DFT results

At the PBE+D3(BJ) level, a nanosheet of 3R-WS2 (R3m) (2 layers) shows a cleaving energy of 0.58 J m-2.
According to PET-OMat-S (machine-learned potential), hexagonal CuCo(11-20) surface (P-6m2) (4.9 Å film) has a surface energy of 1.95 J m-2.